* Ga4TeSe2S in P3m1: PBE+D3(BJ) (remark: doubtful: the cell and its end members may not have kept one structure) energy of mixing from Ga4TeSe3 and Ga4TeS3 in the P3m1 structure 4.226 meV/atom
* Ga8Te2Se3S3 in P3m1: LDA (remark: doubtful: it includes the strain energy of another functional's geometry) energy of mixing from Ga4TeSe3 and Ga4TeS3 in the P3m1 structure 4.928 meV/atom